Formula, Space group, Case, Method, Mean density of states in a window of roughly ±0.4 eV centred on E_F [states/eV per atom]
In6Se3S5, R3m, -, HISS, 0.286
In3MgBa, I4mm, "neutral C_i, 25-atom simulation cell", AM05, 0.419